Relaxed structures from a DFT study of interstitial H near the interface of ZrO2/SiO2 on Si(001)

They can include metastable forms and reference structures, such as a clean host or a free molecule. Learned potentials proposed many of the starting structures, and made any amorphous part.

A periodic cell (H5O130Si122Zr33, net moment 1 μB), relaxed in r2SCAN:
290
Lattice="10.8885 0 0 0 10.8885 0 1.0815 -0.3679 38.1182" pbc="T T T"
O 2.861 2.731 0.158
O 8.323 8.113 0.217
Si 4.042 3.856 0.298
Si 9.466 9.268 0.287
Si 1.602 1.73 0.431
Si 2.009 7.042 0.398
Si 4.107 9.381 0.426
Si 7.209 6.967 0.514
Si 7.522 1.797 0.578
Si 9.194 3.579 0.615
Si 2.837 0.051 1.625
Si 0.251 8.149 1.56
Si 8.493 0.023 1.733
Si 5.685 2.783 1.661
Si 3.041 5.463 1.739
Si 8.321 5.384 1.812
Si 5.64 8.196 1.755
Si 0.112 2.766 1.866
Si 4.281 1.381 2.986
Si 9.793 6.797 3.014
Si 1.539 9.535 3.013
Si 1.57 4.16 3.085
Si 4.352 6.808 3.145
Si 7.04 9.576 3.06
Si 9.794 1.3 3.21
Si 6.936 4.105 3.171
Si 5.638 0.033 4.398
Si 2.939 2.742 4.389
Si 2.922 8.195 4.402
Si 8.412 8.172 4.383
Si 8.359 2.712 4.455
Si 0.225 5.495 4.456
Si 5.657 5.472 4.548
Si 0.268 10.843 4.508
Si 1.616 1.379 5.804
Si 6.99 1.371 5.797
Si 4.261 4.088 5.816
Si 9.742 4.099 5.79
Si 7.067 6.843 5.82
Si 1.577 6.854 5.798
Si 9.743 9.506 5.81
Si 4.293 9.551 5.779
Si 8.371 0.007 7.129
Si 0.224 2.738 7.147
Si 2.92 5.481 7.15
Si 2.961 0.027 7.177
Si 5.648 2.739 7.155
Si 8.403 5.46 7.18
Si 0.214 8.17 7.18
Si 5.671 8.2 7.153
Si 4.323 1.391 8.54
Si 9.725 1.373 8.492
Si 1.571 4.126 8.508
Si 7.01 4.094 8.517
Si 4.302 6.82 8.509
Si 1.578 9.54 8.518
Si 7.035 9.559 8.52
Si 9.753 6.819 8.555
Si 11.066 -0.005 9.848
Si 5.701 0.037 9.886
Si 8.36 2.721 9.873
Si 2.966 2.799 9.854
Si 5.657 5.459 9.879
Si 11.109 5.456 9.903
Si 2.959 8.191 9.876
Si 8.376 8.192 9.894
Si 1.573 1.397 11.093
Si 9.698 4.099 11.219
Si 1.594 6.831 11.242
Si 6.995 6.833 11.24
Si 4.36 9.549 11.218
Si 7.033 1.374 11.305
Si 4.325 4.121 11.293
Si 9.714 9.553 11.283
Si 2.975 0.102 12.425
Si 11.084 2.678 12.46
Si 2.978 5.53 12.634
Si 8.347 5.482 12.591
Si 11.117 8.191 12.596
Si 8.335 -0.022 12.712
Si 5.683 2.745 12.679
Si 5.685 8.196 12.654
Si 1.552 4.059 13.755
Si 1.673 9.623 13.768
Si 9.793 1.345 13.936
Si 9.734 6.841 13.95
Si 4.285 1.329 13.957
Si 7.016 4.147 14.044
Si 4.26 6.939 14.082
Si 7.005 9.501 14.173
Si 2.635 2.521 15.115
Si 10.95 5.218 15.088
Si 0.553 0.198 15.179
Si 8.743 3.001 15.184
Si 5.856 5.784 15.347
Si 3.282 8.799 15.252
Si 5.102 10.42 15.266
Si 8.239 7.872 15.479
O 1.565 1.398 15.634
O 9.855 4.115 15.684
O 7.067 6.782 15.802
H 0.845 5.858 16.167
O 8.189 2.229 16.516
O 3.078 3.273 16.486
O 11.184 10.266 16.578
H 5.38 -0.036 16.666
O 2.493 8.694 16.719
O 5.117 5.413 16.755
O 8.909 8.161 16.958
Si 1.279 9.4 17.56
O 6.46 3.54 17.926
Si 7.891 2.786 18
Si 2.565 3.406 18.017
O 10.023 5.979 17.981
O 1.067 4.069 18.058
Si 5.308 4.656 18.16
Si 9.778 7.565 18.205
O 11.224 8.285 18.248
O 9.231 3.563 18.486
Si 10.508 4.576 18.643
O 2.522 1.971 18.73
O 3.827 4.211 18.683
O 1.94 10.314 18.716
O 7.583 1.56 18.986
O 5.955 5.562 19.335
Si 1.924 0.772 19.619
O 8.997 7.793 19.63
O 11.25 1.153 19.949
O 10.745 4.803 20.217
O 6.525 10.335 20.178
Si 7.413 0.75 20.34
O 8.884 0.415 20.905
Si 6.402 5.217 20.852
O 2.748 0.6 20.988
O 7.848 4.556 21.116
Si 10.313 1.075 21.243
Si 9.208 8.055 21.229
Zr 5.917 8.786 21.291
H 6.312 2.537 21.422
O 5.325 4.117 21.484
O 10.402 9.02 21.543
O 6.745 1.672 21.575
O 6.317 6.655 21.581
O 3.352 5.808 21.717
Zr 9.789 4.554 21.877
O 10.092 2.508 22.025
O 7.853 8.586 22.022
O 9.363 6.652 22.101
O 4.115 8.323 22.099
O 2.894 3.162 22.234
O 1.544 7.686 22.233
Si 3.927 4.39 22.27
O 10.978 0.311 22.498
Si 3.011 7.19 22.49
O 5.013 -0.212 22.707
Zr 3.213 1.04 22.883
O 11.354 4.872 23.222
Zr 11.544 9.234 23.2
Zr 7.596 6.712 23.382
O 2.497 9.998 23.491
Zr 6.449 0.926 23.745
O 4.926 2.168 23.831
O 1.589 1.834 23.877
O 3.857 4.659 23.906
O 6.489 5.07 23.88
O 8.335 2.001 24.037
O 8.881 4.885 23.988
Zr 10.423 1.564 24.135
O 3.318 7.191 24.151
O 5.9 7.627 24.186
Zr 4.454 9.234 24.162
Zr 1.889 3.829 24.253
O 11.452 7.818 24.765
Zr 10.433 6 24.867
O 8.741 7.446 24.892
O 6.269 10.132 24.92
O 10.611 10.606 24.877
Zr 7.519 3.656 25.077
Zr 5.039 5.966 25.084
O 3.767 0.427 25.261
O 10.97 3.165 25.369
O 1.398 5.479 25.608
O 6.576 1.635 25.741
O 2.719 3.059 26.028
O 5.633 4.065 25.979
Zr 4.573 2.272 26.132
Zr 2.141 7.331 26.1
O 3.718 8.77 26.093
O 6.719 6.24 26.457
O 3.773 6.038 26.66
O 9.779 5.98 26.748
O 8.581 9.719 26.651
Zr 8.29 7.556 26.907
Zr 10.489 10.405 26.924
Zr 6.761 10.598 26.88
O 1.468 0.797 27.017
O 8.008 3.704 27.009
O 1.258 9.115 27.007
Zr 3.024 10.444 27.006
O 9.924 1.471 27.098
Zr 0.943 2.744 27.256
O 4.785 0.664 27.567
O 6.454 8.755 27.72
Zr 6.483 4.817 27.966
O 4.998 3.265 28.243
O 1.854 6.871 28.2
O 9.946 7.93 28.195
O 7.348 0.999 28.354
O 10.399 3.907 28.358
Zr 8.892 2.453 28.534
O 2.297 3.735 28.476
Zr 3.268 5.507 28.633
O 7.993 6.118 28.695
Zr 9.932 5.852 28.93
O 5.193 6.233 29.015
O 2.798 9.627 29.007
O 10.595 10.345 29.044
Zr 11.702 8.519 29.147
Zr 5.662 1.691 29.402
O 0.884 1.868 29.538
O 7.271 3.399 29.55
Zr 5.772 8.207 29.563
O 5.439 10.414 29.918
O 3.73 1.442 30.049
O 11.061 6.945 30.303
Zr 2.357 2.915 30.391
O 9.243 1.859 30.461
O 2.925 5.055 30.55
O 7.385 8.14 30.575
Zr 3.578 10.29 30.687
Zr 10.881 0.485 30.782
O 9.535 4.646 30.931
O 4.396 8.381 31.062
O 0.958 9.369 31.064
O 5.823 2.491 31.428
Zr 7.905 3.228 31.573
O 1.956 0.867 31.805
O 1.041 3.674 31.848
Si 7.7 8.383 32.143
Si 10.566 4.491 32.156
O 3.49 3.336 32.29
O 7.07 4.934 32.258
Zr 11.169 7.878 32.346
O 9.167 7.846 32.421
O 9.862 0.063 32.484
O 2.406 7.188 32.466
O 7.44 9.935 32.495
Si 4.832 2.571 32.72
Zr 2.51 5.153 32.667
O 7.791 1.687 32.818
O 11.213 5.807 32.821
O 3.198 9.818 32.886
O 6.503 7.573 32.977
Si 8.384 0.224 33.119
O 4.278 1.088 33.111
Si 2.758 0.464 33.183
O 4.735 5.91 33.185
Zr 4.075 7.937 33.181
O 9.76 3.578 33.269
Si 6.381 5.917 33.305
O 5.452 3.295 34.046
O 11.201 8.717 34.151
O 1.935 0.758 34.51
O 2.411 5.185 34.634
O 8.232 0.046 34.742
O 7.202 5.804 34.709
Si 9.984 3.42 34.923
O 3.402 7.594 35.034
O 11.508 2.859 35.266
O 8.787 2.49 35.448
O 9.256 7.452 35.446
O 3.486 2.533 35.527
O 9.647 4.893 35.492
Si 1.959 1.937 35.634
Si 5.113 2.788 35.574
Si 10.748 8.131 35.577
O 6.194 1.56 35.738
Si 8.495 6.038 35.677
Si 2.423 6.435 35.659
Si 7.806 1.228 35.759
O 11.81 6.972 35.954
O 5.439 3.805 36.811
O 10.8 9.223 36.808
O 1.87 1.252 37.103
O 2.86 5.867 37.119
O 7.87 5.98 37.176
O 8.167 0.766 37.256
H 5.835 9.583 37.331
H 10.766 3.635 37.407
O 4.106 7.876 38.07

A periodic cell (H5O130Si122Zr33, charge -1), relaxed in r2SCAN:
290
Lattice="10.8885 0 0 0 10.8885 0 1.0815 -0.3679 38.1182" pbc="T T T"
O 2.875 2.753 0.177
O 8.336 8.135 0.239
Si 4.052 3.881 0.311
Si 9.475 9.295 0.304
Si 1.612 1.756 0.447
Si 2.018 7.068 0.418
Si 7.215 6.994 0.532
Si 4.122 9.404 0.456
Si 7.528 1.82 0.602
Si 9.203 3.598 0.642
Si 2.845 0.073 1.645
Si 0.259 8.172 1.58
Si 5.692 2.806 1.683
Si 8.5 0.044 1.754
Si 8.326 5.406 1.829
Si 3.049 5.482 1.756
Si 5.652 8.216 1.785
Si 0.123 2.782 1.889
Si 4.292 1.399 3.008
Si 9.803 6.815 3.032
Si 1.55 9.553 3.035
Si 1.583 4.176 3.107
Si 7.053 9.594 3.087
Si 9.805 1.314 3.232
Si 6.946 4.125 3.193
Si 4.361 6.822 3.168
Si 5.647 0.049 4.419
Si 2.95 2.756 4.411
Si 2.931 8.209 4.42
Si 8.425 8.185 4.405
Si 0.278 -0.034 4.53
Si 8.368 2.727 4.472
Si 0.234 5.509 4.473
Si 5.666 5.485 4.571
Si 1.629 1.389 5.825
Si 7.003 1.383 5.816
Si 4.273 4.096 5.84
Si 9.753 4.109 5.809
Si 1.588 6.864 5.817
Si 7.079 6.854 5.842
Si 9.757 9.514 5.833
Si 4.304 9.561 5.798
Si 8.382 0.016 7.144
Si 2.972 0.033 7.195
Si 0.234 2.746 7.162
Si 5.659 2.744 7.174
Si 2.931 5.489 7.165
Si 8.415 5.466 7.197
Si 0.227 8.175 7.199
Si 5.681 8.208 7.169
Si 9.738 1.377 8.508
Si 1.583 4.13 8.522
Si 7.022 4.098 8.534
Si 4.314 6.825 8.525
Si 1.592 9.543 8.537
Si 7.048 9.565 8.534
Si 4.337 1.392 8.56
Si 9.766 6.822 8.573
Si 5.712 0.032 9.904
Si 11.078 -0.003 9.86
Si 8.371 2.721 9.884
Si 2.976 2.8 9.863
Si 5.668 5.461 9.89
Si 11.123 5.456 9.916
Si 2.973 8.192 9.892
Si 8.388 8.197 9.902
Si 1.589 1.394 11.104
Si 9.713 4.094 11.229
Si 7.009 6.837 11.246
Si 4.375 9.541 11.242
Si 7.048 1.369 11.317
Si 4.336 4.118 11.302
Si 1.61 6.83 11.256
Si 9.726 9.552 11.295
Si 2.987 0.098 12.438
Si 11.095 2.668 12.466
Si 2.991 5.524 12.645
Si 8.365 5.486 12.584
Si 11.129 8.189 12.605
Si 8.349 -0.029 12.726
Si 5.692 2.738 12.681
Si 5.699 8.181 12.675
Si 1.561 4.05 13.759
Si 1.689 9.614 13.781
Si 4.299 1.325 13.97
Si 9.815 1.331 13.95
Si 7.035 4.148 14.023
Si 9.749 6.832 13.956
Si 4.279 6.914 14.108
Si 7.021 9.49 14.189
Si 2.644 2.518 15.121
Si 10.961 5.206 15.097
Si 0.574 0.182 15.205
Si 8.751 3.003 15.161
Si 3.296 8.777 15.26
Si 5.111 10.407 15.273
Si 5.881 5.749 15.368
Si 8.255 7.853 15.489
O 1.581 1.39 15.643
O 9.861 4.106 15.688
O 7.077 6.77 15.813
H 0.851 5.839 16.185
O 8.145 2.24 16.47
O 3.073 3.288 16.486
O 11.221 10.253 16.611
H 5.388 -0.049 16.674
O 2.505 8.65 16.724
O 5.195 5.328 16.786
O 8.932 8.12 16.969
Si 1.307 9.365 17.586
Si 7.887 2.694 17.992
Si 2.569 3.365 18.026
O 6.439 3.416 18.041
O 10.028 5.925 18.008
O 1.059 4.003 18.091
Si 5.324 4.581 18.207
Si 9.794 7.517 18.219
O 11.238 8.246 18.259
O 9.219 3.486 18.484
O 2.576 1.905 18.683
O 3.819 4.188 18.696
Si 10.493 4.509 18.669
O 2.005 10.249 18.741
O 7.641 1.364 18.859
O 5.971 5.497 19.376
Si 2.034 0.723 19.64
O 8.992 7.752 19.634
O 11.366 1.105 19.978
O 6.611 10.086 20.026
Si 7.518 0.512 20.195
O 10.71 4.732 20.241
O 9.016 0.198 20.694
Si 6.41 5.109 20.897
O 2.886 0.578 20.983
Si 10.35 0.961 21.202
O 7.813 4.35 21.159
Si 9.22 7.965 21.239
O 6.889 1.435 21.449
H 7.061 2.397 21.384
Zr 5.992 8.728 21.361
O 5.301 4.079 21.528
O 6.418 6.583 21.583
O 10.444 8.877 21.562
O 3.333 5.701 21.826
O 10.033 2.387 21.949
Zr 9.801 4.439 21.927
O 4.141 8.193 21.974
O 9.302 6.542 22.066
O 7.894 8.565 22.061
O 2.847 3.12 22.261
Si 3.932 4.291 22.343
O 1.557 7.59 22.263
O 10.929 0.2 22.5
Si 3.034 7.126 22.502
O 5.534 10.21 22.631
Zr 3.16 1.062 22.97
O 11.335 4.791 23.234
Zr 0.69 9.159 23.206
Zr 7.622 6.624 23.433
O 2.567 9.894 23.369
O 5.074 1.943 23.541
Zr 6.634 0.782 23.701
O 1.481 1.767 23.839
O 8.369 1.966 23.991
O 3.94 4.479 24.01
O 8.88 4.853 24.025
O 6.49 5.002 23.95
O 5.908 7.608 24.109
Zr 10.398 1.478 24.162
O 3.364 7.158 24.162
Zr 4.425 9.19 24.213
Zr 1.887 3.719 24.324
O 11.479 7.781 24.784
Zr 10.468 5.954 24.885
O 8.767 7.451 24.877
O 10.616 10.534 24.905
O 6.183 10.125 25.033
O 3.707 0.351 25.067
Zr 7.506 3.595 25.148
Zr 5.053 5.939 25.123
O 10.922 3.105 25.403
O 6.588 1.654 25.634
Zr 4.461 2.288 25.631
O 1.414 5.454 25.627
O 2.638 3.017 26.141
O 5.625 4.049 26.119
O 3.723 8.781 26.128
Zr 2.149 7.314 26.164
O 6.709 6.311 26.452
O 8.523 9.794 26.642
O 3.79 6.049 26.684
O 9.792 6.01 26.759
Zr 6.678 -0.216 26.934
Zr 8.29 7.63 26.89
O 1.409 0.779 27.009
O 8.009 3.76 27.043
O 1.283 9.126 27.012
Zr 10.459 10.36 26.965
Zr 3.027 10.53 26.98
O 9.871 1.439 27.154
Zr 0.907 2.737 27.314
O 4.708 0.88 27.438
O 6.465 8.808 27.729
Zr 6.491 4.929 28.027
O 9.987 8.039 28.106
O 1.876 6.874 28.227
O 7.244 1.139 28.358
O 10.356 3.937 28.384
O 2.188 3.821 28.532
Zr 8.867 2.482 28.55
O 4.864 3.729 28.652
Zr 3.366 5.483 28.681
O 8.025 6.226 28.694
Zr 9.954 5.9 28.898
O 5.223 6.406 29.034
O 2.802 9.701 28.983
Zr 0.866 8.551 29.139
O 10.609 10.364 29.083
Zr 5.553 1.903 29.323
O 0.872 1.896 29.546
O 7.28 3.488 29.559
Zr 5.782 8.336 29.58
O 5.384 10.5 29.823
O 3.691 1.518 30.045
O 11.017 7.024 30.294
Zr 2.327 2.992 30.402
O 9.229 1.885 30.478
O 2.879 5.155 30.587
O 7.408 8.246 30.586
Zr 3.561 10.36 30.677
Zr 10.881 0.518 30.792
O 9.534 4.683 30.956
O 4.407 8.49 31.104
O 1.018 9.411 31.07
O 5.83 2.515 31.424
Zr 7.9 3.266 31.573
O 1.945 0.923 31.82
O 1.038 3.716 31.889
Si 10.563 4.543 32.18
Si 7.706 8.447 32.157
O 3.509 3.41 32.276
O 7.061 4.97 32.275
Zr 11.172 7.939 32.343
O 9.171 7.911 32.447
O 9.86 0.085 32.496
O 2.408 7.25 32.488
O 7.425 9.99 32.54
Si 4.837 2.623 32.711
Zr 2.515 5.214 32.681
O 11.216 5.87 32.821
O 7.808 1.743 32.852
O 3.188 9.877 32.921
O 6.51 7.619 32.977
Si 8.389 0.273 33.139
O 4.265 1.151 33.117
Si 2.749 0.521 33.195
O 4.735 5.97 33.204
Zr 4.073 8.006 33.194
O 9.767 3.639 33.308
Si 6.381 5.968 33.312
O 5.45 3.337 34.051
O 11.207 8.759 34.165
O 1.927 0.821 34.522
O 2.408 5.236 34.655
O 7.207 5.857 34.719
O 8.258 0.098 34.766
Si 9.99 3.476 34.955
O 3.406 7.647 35.059
O 11.513 2.916 35.305
O 8.797 2.543 35.489
O 3.492 2.578 35.549
O 9.65 4.946 35.531
O 9.258 7.501 35.468
Si 5.12 2.829 35.578
Si 10.753 8.175 35.589
O 6.205 1.603 35.746
Si 1.963 1.988 35.654
Si 8.493 6.089 35.693
Si 2.429 6.486 35.675
Si 7.817 1.276 35.778
O 11.815 7.02 35.98
O 5.447 3.837 36.826
O 10.802 9.263 36.829
O 1.88 1.289 37.119
O 2.864 5.906 37.135
O 7.861 6.029 37.192
O 8.164 0.803 37.277
H 10.777 3.655 37.436
H 5.855 9.604 37.363
O 4.123 7.898 38.099

A periodic cell (H5O130Si122Zr33, charge +1), relaxed in r2SCAN:
290
Lattice="10.8885 0 0 0 10.8885 0 1.0815 -0.3679 38.1182" pbc="T T T"
O 2.864 2.739 0.139
O 8.331 8.118 0.208
Si 4.041 3.867 0.301
Si 9.462 9.285 0.301
Si 1.602 1.745 0.431
Si 2.009 7.06 0.416
Si 4.112 9.391 0.434
Si 7.209 6.983 0.524
Si 7.52 1.811 0.593
Si 9.193 3.589 0.624
Si 2.838 0.062 1.626
Si 0.25 8.165 1.573
Si 8.489 0.034 1.745
Si 5.683 2.795 1.671
Si 3.042 5.471 1.745
Si 8.322 5.396 1.817
Si 5.643 8.209 1.767
Si 0.116 2.776 1.871
Si 4.283 1.387 2.993
Si 9.796 6.805 3.022
Si 1.546 9.546 3.022
Si 1.575 4.166 3.095
Si 7.044 9.583 3.075
Si 9.8 1.307 3.216
Si 6.941 4.114 3.178
Si 4.358 6.813 3.152
Si 5.641 0.04 4.408
Si 2.945 2.747 4.399
Si 2.928 8.2 4.407
Si 8.418 8.177 4.395
Si 0.274 -0.039 4.517
Si 8.365 2.718 4.462
Si 0.23 5.501 4.464
Si 5.663 5.477 4.557
Si 1.625 1.381 5.814
Si 6.999 1.374 5.805
Si 4.271 4.09 5.824
Si 9.75 4.102 5.799
Si 7.075 6.845 5.83
Si 1.586 6.857 5.806
Si 9.754 9.509 5.819
Si 4.301 9.552 5.788
Si 8.382 0.009 7.136
Si 2.969 0.026 7.187
Si 0.232 2.739 7.156
Si 5.658 2.741 7.165
Si 2.931 5.482 7.156
Si 8.412 5.46 7.19
Si 0.226 8.171 7.189
Si 5.679 8.201 7.162
Si 4.335 1.388 8.548
Si 9.737 1.371 8.503
Si 1.584 4.125 8.513
Si 7.023 4.091 8.529
Si 4.315 6.816 8.519
Si 1.59 9.537 8.531
Si 7.049 9.556 8.525
Si 9.766 6.818 8.562
Si 5.718 0.034 9.891
Si 11.077 -0.008 9.861
Si 8.374 2.716 9.887
Si 2.977 2.794 9.86
Si 5.671 5.455 9.891
Si 11.123 5.453 9.907
Si 2.973 8.184 9.888
Si 8.39 8.19 9.901
Si 1.585 1.395 11.104
Si 9.72 4.095 11.227
Si 7.016 6.827 11.248
Si 4.382 9.543 11.221
Si 7.048 1.364 11.316
Si 4.34 4.109 11.301
Si 1.607 6.821 11.252
Si 9.725 9.548 11.296
Si 2.997 0.095 12.421
Si 11.098 2.674 12.478
Si 2.988 5.511 12.641
Si 8.374 5.477 12.599
Si 11.13 8.182 12.604
Si 8.349 -0.029 12.732
Si 5.699 2.732 12.688
Si 5.711 8.192 12.659
Si 1.57 4.042 13.785
Si 1.695 9.617 13.757
Si 4.304 1.307 13.965
Si 9.804 1.345 13.959
Si 7.049 4.13 14.041
Si 9.759 6.829 13.97
Si 4.284 6.92 14.066
Si 7.025 9.488 14.198
Si 2.654 2.487 15.128
Si 10.967 5.204 15.116
Si 0.571 0.186 15.17
Si 8.759 2.997 15.224
Si 3.293 8.762 15.232
Si 5.889 5.768 15.317
Si 5.108 10.393 15.279
Si 8.263 7.852 15.505
O 1.586 1.37 15.68
O 9.87 4.111 15.735
O 7.083 6.767 15.821
H 0.855 5.84 16.205
O 3.127 3.229 16.507
O 11.177 10.214 16.549
O 8.195 2.244 16.567
H 5.369 -0.062 16.684
O 5.148 5.357 16.718
O 2.473 8.604 16.687
O 8.925 8.103 17.007
Si 1.286 9.358 17.512
Si 2.641 3.408 18.026
O 6.523 3.57 18.044
Si 7.923 2.752 18.07
O 1.121 4.005 18.116
O 10.081 5.951 18.071
Si 5.363 4.687 18.152
Si 9.805 7.54 18.251
O 11.234 8.302 18.303
O 9.29 3.504 18.564
O 2.025 10.323 18.592
O 3.873 4.264 18.696
Si 10.56 4.53 18.692
O 2.741 2.011 18.85
O 7.573 1.514 19.023
O 5.987 5.681 19.283
Si 2.068 0.718 19.555
O 9.015 7.768 19.69
O 11.443 1.208 19.908
O 6.674 10.128 20.016
Si 7.564 0.58 20.318
O 10.823 4.764 20.274
O 9.132 0.241 20.612
H 3.267 2.813 20.645
Si 6.473 5.266 20.773
O 2.899 0.426 20.91
Si 10.433 1.021 21.132
O 7.921 4.624 21.05
Si 9.19 8.033 21.283
Zr 5.976 8.819 21.301
O 5.407 4.226 21.429
O 6.41 6.7 21.538
O 3.166 3 21.596
O 10.37 8.999 21.642
O 7.043 1.261 21.685
O 3.252 5.718 21.678
O 10.078 2.427 21.934
Zr 9.787 4.504 21.869
O 4.148 8.177 22.005
Si 3.971 4.342 22.11
O 7.842 8.63 22.085
O 9.347 6.64 22.162
O 1.532 7.637 22.234
O 11.178 0.314 22.403
Si 3 7.121 22.447
O 5.361 10.261 22.619
Zr 3.13 0.915 22.836
Zr 0.679 9.203 23.198
O 11.311 4.845 23.291
Zr 7.556 6.621 23.388
O 2.589 9.884 23.368
Zr 6.596 0.827 23.575
O 4.875 1.881 23.616
O 1.718 2.076 23.615
O 3.776 4.353 23.748
O 6.437 4.974 23.877
Zr 10.493 1.588 24.022
O 8.838 4.878 24.004
O 8.463 1.971 24.082
O 3.311 7.053 24.116
O 5.859 7.562 24.147
Zr 4.459 9.129 24.2
Zr 1.815 3.962 24.487
O 10.697 -0.227 24.83
O 11.454 7.838 24.783
Zr 10.339 6.083 24.854
O 8.674 7.48 24.865
O 6.187 10.129 24.964
O 3.627 0.321 25.141
Zr 7.509 3.594 25.122
Zr 5.007 5.855 25.074
O 11.017 3.016 25.406
O 6.578 1.659 25.589
O 1.246 5.494 25.735
Zr 4.511 2.151 25.77
O 5.552 3.971 25.99
O 2.713 3.014 26.095
O 3.71 8.732 26.105
Zr 2.128 7.319 26.166
O 6.642 6.252 26.419
O 3.706 5.941 26.6
O 8.575 9.775 26.59
O 9.669 5.995 26.712
Zr 6.775 -0.226 26.86
Zr 8.239 7.604 26.898
Zr 10.493 10.409 26.915
O 1.461 0.762 27.022
O 7.955 3.737 27.029
O 1.274 9.115 27.004
Zr 3.018 10.445 27.028
O 9.907 1.443 27.203
O 4.712 0.852 27.423
Zr 0.921 2.693 27.376
O 6.467 8.831 27.69
Zr 6.472 4.907 28.025
O 9.954 7.957 28.118
O 1.923 6.902 28.218
O 7.24 1.132 28.312
O 10.35 3.939 28.345
O 2.215 3.78 28.51
Zr 8.859 2.486 28.568
O 4.886 3.669 28.585
Zr 3.352 5.473 28.677
O 7.964 6.213 28.692
Zr 9.904 5.883 28.917
O 5.19 6.403 28.974
O 2.795 9.673 29.007
O 10.6 10.338 29.027
Zr 11.711 8.526 29.145
Zr 5.582 1.873 29.372
O 0.863 1.883 29.518
O 7.275 3.475 29.568
Zr 5.761 8.341 29.565
O 5.392 10.508 29.826
O 3.69 1.507 30.02
O 11.024 6.968 30.268
Zr 2.321 2.97 30.413
O 9.224 1.865 30.463
O 2.884 5.111 30.562
O 7.377 8.224 30.565
Zr 3.57 10.357 30.697
Zr 10.862 0.486 30.778
O 9.524 4.676 30.924
O 4.411 8.486 31.084
O 0.948 9.388 31.054
O 5.816 2.505 31.421
Zr 7.896 3.26 31.605
O 1.925 0.905 31.788
O 1.021 3.703 31.869
Si 7.685 8.419 32.143
Si 10.548 4.532 32.161
O 3.49 3.384 32.269
O 7.038 4.958 32.26
O 9.153 7.874 32.404
Zr 11.152 7.919 32.367
O 9.844 0.067 32.469
O 2.4 7.229 32.462
O 7.417 9.964 32.517
Si 4.817 2.598 32.712
Zr 2.506 5.197 32.694
O 7.788 1.71 32.824
O 11.202 5.852 32.81
O 3.147 9.853 32.886
O 6.486 7.599 32.96
Si 8.375 0.245 33.132
O 4.244 1.111 33.062
Si 2.718 0.5 33.18
O 4.711 5.951 33.191
Zr 4.054 7.986 33.204
O 9.729 3.625 33.268
Si 6.359 5.949 33.311
O 5.439 3.308 34.039
O 11.176 8.752 34.156
O 1.9 0.805 34.499
O 2.391 5.225 34.645
O 7.184 5.84 34.708
O 8.243 0.075 34.75
Si 9.965 3.458 34.933
O 3.378 7.63 35.04
O 11.493 2.902 35.258
O 8.768 2.523 35.444
O 9.232 7.489 35.439
O 3.474 2.557 35.505
O 9.63 4.933 35.488
Si 1.942 1.974 35.639
Si 5.104 2.804 35.577
Si 10.721 8.166 35.592
O 6.185 1.573 35.723
Si 8.474 6.074 35.686
Si 2.401 6.471 35.681
Si 7.799 1.254 35.77
O 11.786 7.003 35.948
O 5.435 3.821 36.807
O 10.788 9.255 36.817
O 1.862 1.281 37.098
O 2.84 5.896 37.129
O 7.853 6.009 37.181
O 8.161 0.794 37.262
H 5.841 9.587 37.337
H 10.754 3.638 37.408
O 4.113 7.883 38.073
